Within PET-OMat-S (machine-learned potential), the magnesium cadmium mercury selenide Mg3Cd2HgSe6 (P3m1) is found to have a lowest optical phonon at the zone centre (negative if imaginary) of 20.16 cm⁻¹. Within PBE+U, the thallium manganese nickel fluoride Tl2MnNiF7 (Imma) is found to have a volume of 15.9 Å³ per atom.